Simulation summary

| compound | space group | system | expt. | functional | remark | result |
|---|---|---|---|---|---|---|
| tetragonal V3Cu2 | I4/mmm, tetragonal | point defect Pd_Cu, site fraction 1/10 | - | BEEF-vdW | - | mean density of states in a window of roughly ±0.4 eV centred on EF 0.855 states/eV per atom |
| monoclinic CsRbIn2As2O | Cm, monoclinic | - | - | PBEsol | - | E_form -0.76 eV/atom |
| chalcopyrite CuInS2 | I-42d | Hf substituting for Cu, 1 in 8 | - | PBEsol | - | energy of substitution 0.94 eV |
| rhombohedral Ga4Al3As7 | R3, rhombohedral | neutral point defect Al_i, supercell size: 42 atoms | - | r²SCAN | - | largest displacement of a host atom 0.288 angstrom |
| monoclinic NiCu5(100) | C2/m, monoclinic | 3.8 Å thick layer | - | LDA | - | workfunction 4.62 eV |
| cubic Ca2Ta2O7 | Fd-3m, cubic | point defect Na_Ca, site fraction 1/8 | - | MACE-MPA-0 (machine-learned potential) | - | energy of substitution 3.34 eV |
| monoclinic BaSrTl4S4 | P2/m, monoclinic | - | - | rVV10 | - | compression modulus 30 GPa |
| Ni3Al8 | C2/m | neutral Ni vacancy (next to 12 Al), 33-atom cell | - | MVS | - | mean density of states in a window of roughly ±0.4 eV centred on EF 0.436 states/eV per atom |
| orthorhombic SrAg2InGa | Imm2, orthorhombic | - | - | r²SCAN | - | mean density of states in a window of roughly ±0.4 eV centred on EF 0.418 states/eV per atom |
| NiS2 | - | point defect Pt_Ni in a sheet, site fraction 1/8 | - | PBEsol | - | electron affinity (EA) 4.51 eV |
| hexagonal TiAl2(10-10) | P6_3/mmc, hexagonal | 4.4 Å thick layer | - | BEEF-vdW | - | mean density of states in a window of roughly ±0.2 eV centred on EF 1.028 states/eV per atom |
| tetragonal FePt2Ni(100) | I-4m2, tetragonal | 5.6 Å thick layer | - | AM05 | doubtful: it includes the strain energy of another functional's geometry | γ_surf 2.54 J m⁻² |
| B20 RuGe | P213 | Ti substituting for Ru, 1 in 16 | - | SCAN+rVV10 | doubtful: it includes the strain energy of another functional's geometry | energy of substitution -0.69 eV |
| cubic CoF2 | Pa-3, cubic | neutral point defect Vac_Co, supercell size: 24 atoms | - | PBEsol | not the ground state | mean density of states in a window of roughly ±0.4 eV centred on EF 0.913 states/eV per atom; spin polarization near EF -96.79 %; M_tot per cell 23 μB; largest local magnetic moment (spin contribution) 2.777 μB |
| V5Mo4Rh | P4/mmm | (110) surface, 4.3 Å film | - | PBEsol | - | mean density of states in a window of roughly ±0.2 eV centred on EF 1.347 states/eV per atom |
| orthorhombic CsBF4(001) | Pnma, orthorhombic | 11.5 Å thick layer | - | HSE06 | - | calculated E_gap 9.31 eV |
| triclinic Ga2Al2Te5Se | P1, triclinic | - | - | r²SCAN | - | E_form -0.53 eV/atom |
| tetragonal CrTaC2(110) | P4/mmm, tetragonal | 6.5 Å thick layer | - | v2-sregTM | - | mean density of states in a window of roughly ±0.2 eV centred on EF 0.564 states/eV per atom; spin polarization near EF 48.82 %; largest local magnetic moment (spin contribution) 2.005 μB |
| tetragonal Au2Cu2SnBi(100) | I4mm, tetragonal | 8.4 Å thick layer | - | AM05 | doubtful: it includes the strain energy of another functional's geometry | γ_surf 1.00 J m⁻² |
| triclinic TaNb3Sn2O12 | P1, triclinic | - | - | r²SCAN | - | average volume per atom 13.0 Å3/atom |
| In5Ga3Te2Se6 | P1 | Bi substituting for Se (site 3 of 6), 1 in 12 | - | HSE06+D3(BJ) | doubtful: it includes the strain energy of another functional's geometry | energy of substitution 2.34 eV |
| orthorhombic Ga3AlN2P2 | Amm2, orthorhombic | point defect B_Al, site fraction 1/4 | - | r²SCAN | - | a-axis length 3.458 angstrom; b lattice parameter 7.010 angstrom; length of lattice vector c 9.788 angstrom; mean dopant–neighbour distance over the 2 closest atoms 1.716 angstrom; change in average atomic volume -2.983 % |
| cubic TiFeCo4 | F-43m, cubic | point defect Ni_Co, site fraction 1/16 | - | r²SCAN | doubtful | energy of substitution 0.04 eV |
| tetragonal SrPdZnGa2(100) | I-4m2, tetragonal | 8.7 Å thick layer | - | r²SCAN | - | γ_surf 0.96 J m⁻² |
| cubic Na16Ba6N | Im-3m, cubic | - | a = 12.527 Å (293 K) | r²SCAN | - | a-axis length 12.43 angstrom |
| MoPt3Pd3 | - | (0001)-cut slab, around 9 Å in thickness, indices relative to the ordered structure's axes, outermost Pd exchanged for Ni | - | r²SCAN | - | mean density of states in a window of roughly ±0.2 eV centred on EF 1.054 states/eV per atom |
| Al2S2Se | C2/m | - | - | rev-vdW-DF2 | - | average volume per atom 21.2 Å3/atom |
| monoclinic Fe4NiIn2 | C2/m, monoclinic | - | - | PBEsol+DMFT | - | largest persistent d-electron local moment in the paramagnet 2.144 μB; maximum equal-time d-shell moment 2.513 μB |
| Nb8In | I4/mmm | (110) surface, 13.9 Å film | - | HSE06 | - | mean density of states in a window of roughly ±0.2 eV centred on EF 0.861 states/eV per atom |
| monoclinic In2BiSe | C2/m, monoclinic | - | - | BEEF-vdW | - | calculated E_gap 0.00 eV |
| LiBi3O4At2 | C2 | - | - | r²SCAN | - | a-axis length 5.639 angstrom; b lattice parameter 13.77 angstrom; length of lattice vector c 5.628 angstrom |
| Y2Au2Pb | P42/mnm | Sb substituting for Pb, 1 in 8 | - | HISS | - | mean density of states in a window of roughly ±0.4 eV centred on EF 0.330 states/eV per atom |